Computed values

* NbV2TiO8 (space group Cmm2, orthorhombic): DFT-PBE volume 10.8 Å³ per atom
* ZnMgO2 (space group R3m, rhombohedral): DFT-r2SCAN formation energy -2.23 eV per atom
* ZrHfGe2Si2 (space group C2): optB88-vdW density of states within about 0.2 eV of the Fermi level 0.336 states/eV per atom
* Mo3WS6Se2 (space group P3m1, trigonal), (0001) biaxial strain, ε∥ = +3%, ε⊥ = 0: PBE+D3(BJ) mean distance to the nearest neighbour 2.446 Å, shortest distance from S to its first shell of neighbours 2.421 Å, longest distance from S to its first shell of neighbours 2.431 Å
* MnCdS2 (space group Cm, monoclinic), -2.4% [010] uniaxial strain, lateral dimensions fixed: DFT (LDA) magnetic moment 0.00 μB per atom
* GeSiO4 (space group P2_1, monoclinic), -1.5% isotropic strain within the (001) plane: DFT-PBE volume 15.1 Å³ per atom
* CuPbNa2Br6 (space group Fm-3m, cubic): DFT-r2SCAN density 4.134 g/cm³, mean distance to the nearest neighbour 2.847 Å, lattice constant a 10.86 Å, mean distance from the Na site to its 12 nearest neighbours 3.841 Å
* ScInN2 (space group R-3m): DFT-PBE static dielectric constant 49.3
* Zn4CdS5 (space group R3m, rhombohedral), +1.2% isotropic strain within the (0001) plane: PET-OMAD-S (machine-learned potential) energy relative to the unstrained cell 2.430 meV/atom, mean in-plane stress, positive in tension 1.590 GPa
* Al2AsSb (space group R3m): PET-OMat-S+D3(BJ) (machine-learned potential) shear modulus (Hill average) 31.61 GPa, Young's modulus (Hill average) 80.88 GPa, elastic constant C11 107.8 GPa, elastic constant C12 38.74 GPa, elastic constant C13 34.18 GPa, elastic constant C33 120.4 GPa
* monoclinic Na2CO3, under uniaxial strain of +1% in the [001] direction: PBE+D3 (remark: doubtful) hole mass (harmonic mean over directions) 2.977 m_e
* FeScGe (space group P-62m, hexagonal), AFM, alternating (0001) planes: DFT (LDA) (remark: doubtful: it includes the strain energy of another functional's geometry) energy relative to the ferromagnetic start 2.11 meV per Fe atom
* cubic SrTiO3 (space group Pm-3m), +2% uniaxial strain along [001]: PET-OMat-S (machine-learned potential) energy relative to the unstrained cell 3.722 meV/atom, uniaxial stress, positive in tension 4.741 GPa
* NiCoIrSi6 (space group I4mm, tetragonal), under 6 GPa pressure: DFT-PBE change in volume -3.413 %
* D03 AlFe3, under 2.5 GPa pressure: MEAM (force field) volume 11.7 Å³ per atom
* RuZrSr2O6 (space group I4/m, tetragonal), under 4.5 GPa pressure: DFT-PBE magnetic moment 0.20 μB per atom